DFT results

monoclinic HfO2 (P21/c), Ni on Hf's site, charge -1, spin 1/2, about C1 symmetry
functional: PBEsol on HSE06 geometries
remark: the ground state is unsure
summed spin population Σρ(Hf): 0.02 electrons
summed spin population Σρ(Ni): 0.77 electrons
summed spin population Σρ(O): 0.21 electrons